Simulation summary

Calculations on ScPdAu (I4mm) with r2SCAN+SOC yield a density of states within about 0.4 eV of the Fermi level of 0.490 states/eV per atom.
Calculations on NiScGe (Pnma, no. 62) with DFT (PBEsol) yield a density of states within about 0.4 eV of the Fermi level of 0.514 states/eV per atom.
With DFT (r2SCAN), we obtain for BiY₆O₁₂ (R3̄, no. 148) ((112̄0) in-plane biaxial strain of -4.5%, no out-of-plane cell relaxation) a density of states within about 0.4 eV of the Fermi level of 0.478 states/eV per atom, an energy relative to the unstrained cell of 67.74 meV/atom and a mean in-plane stress, positive in tension of -19.11 GPa.
With rMS-RPBEl, we obtain for fluorite-type LuH₂ a density of states within about 0.4 eV of the Fermi level of 0.186 states/eV per atom.
Calculations on Ta10ZrV (C2/m) with hybrid DFT (HSE06) yield a density of states within about 0.4 eV of the Fermi level of 1.165 states/eV per atom.
With hybrid DFT (HSE06), we obtain for HfInPd₂ (Cmmm, no. 65) a density of states within about 0.4 eV of the Fermi level of 0.357 states/eV per atom.
With rev-vdW-DF2, we obtain for Nb2Cu (P4/nmm) a density of states within about 0.4 eV of the Fermi level of 0.765 states/eV per atom.
Calculations on GaNi₂Ag (P4/mmm, no. 123) with WC yield a density of states within about 0.4 eV of the Fermi level of 0.546 states/eV per atom.
With DFT (r2SCAN), we obtain for Sn₂SiGe₂ (Imm2, no. 44) a density of states within about 0.4 eV of the Fermi level of 0.069 states/eV per atom, a highest zone-centre vibration of the computed cell of 361.9 cm⁻¹ and an energy of mixing from Sn2Si3 and Sn2Ge3 in the Imm2 structure of 1.447 meV/atom.
With HISS+SOC, we obtain for PbGe5C2 (Pmm2) a density of states within about 0.4 eV of the Fermi level of 0.025 states/eV per atom.
Calculations on CrCoNi3 (Cm) with DFT (PBEsol) yield a density of states within about 0.4 eV of the Fermi level of 1.324 states/eV per atom, a spin polarisation near the Fermi level of -25.33 %, a shear modulus (Hill average) of 124.1 GPa, a Young's modulus (Hill average) of 317.8 GPa, a highest zone-centre vibration of the computed cell of 290.0 cm⁻¹ and a largest spin moment on one atom of 1.107 μB.
Calculations on ZnMgSi (F4̄3m, no. 216) with DFT (PBEsol) yield a density of states within about 0.4 eV of the Fermi level of 0.121 states/eV per atom and a highest zone-centre vibration of the computed cell of 328.1 cm⁻¹.
With hybrid DFT (HSE06), we obtain for Hf₂O (Pnnm, no. 58) a density of states within about 0.4 eV of the Fermi level of 0.234 states/eV per atom.
Calculations on PtBa₄P (P2/m, no. 10) with optB88-vdW yield a density of states within about 0.4 eV of the Fermi level of 0.728 states/eV per atom.
With rev-vdW-DF2, we obtain for W2ReS5Te (Cm) a density of states within about 0.4 eV of the Fermi level of 0.336 states/eV per atom.
With DFT (r2SCAN), we obtain for Ag₆Mg₄SrBa (P6/mmm, no. 191) a density of states within about 0.4 eV of the Fermi level of 0.444 states/eV per atom, a highest zone-centre vibration of the computed cell of 254.4 cm⁻¹ and an energy of mixing from SrMg2Ag3 and BaMg2Ag3 in the P6/mmm structure of -1.049 meV/atom.
Calculations on Sc₆N₃SO₂ (C2/m, no. 12) with DFT (LDA) yield a density of states within about 0.4 eV of the Fermi level of 0.291 states/eV per atom.
With optPBE-vdW, we obtain for InPbTe (C2/m) a density of states within about 0.4 eV of the Fermi level of 0.298 states/eV per atom.
Calculations on Zn3Y6Al2In (Immm) with hybrid DFT (HSE06) yield a density of states within about 0.4 eV of the Fermi level of 0.459 states/eV per atom.
Calculations on Ba2LaHfO6 (C2/m) with HSEsol (remark: doubtful: a missing or small moment may come from starting with too little spin, or none) yield a density of states within about 0.4 eV of the Fermi level of 0.709 states/eV per atom.
Calculations on NbTa₄ (P1̄, no. 2) with hybrid DFT (HSE06) yield a density of states within about 0.4 eV of the Fermi level of 1.062 states/eV per atom.
With hybrid DFT (HSE06), we obtain for In₃Zn₃Pt₂PdZr₃ (Imm2, no. 44) a density of states within about 0.4 eV of the Fermi level of 0.301 states/eV per atom and an energy of mixing from ZrPtZnIn and ZrPdZnIn in the F-43m structure of -1.182 meV/atom.
Calculations on Zr6C5 (C2/m) with N12 yield a density of states within about 0.4 eV of the Fermi level of 0.274 states/eV per atom.
Calculations on Au₂SbTe (Cm, no. 8) with DFT (LDA) yield a density of states within about 0.4 eV of the Fermi level of 0.440 states/eV per atom.